tau-boride Hf3Ni20B6: theory against experiment

Lattice constant a: calculated: GGA-PBE 10.65 Å | measured: 10.649 Å (Cr23C6 type (tau))